{"compound": "glassy InGaZnO4", "system": "In atom (bonded to 5 O; 3.87 Å from the defect) at interstitial H (charge +1; as a hydroxyl; nearest metals Zn at 2.3 Å, Zn at 2.4 Å, Zn at 2.5 Å, In at 2.5 Å and In at 2.7 Å)", "method": "DFT-r2SCAN", "remark": "not checked against measurements; a learned potential made the glass; without the cell's charged background, about 0.2 eV higher per unit of positive charge; with the core hole its sign may differ", "initial-state In 1s core-level shift (CLS) from the mean In binding energy in the defect-free film [eV]": 0.34, "initial-state In 1s core-level binding energy shift relative to the same atom in the defect-free structure [eV]": 0.05}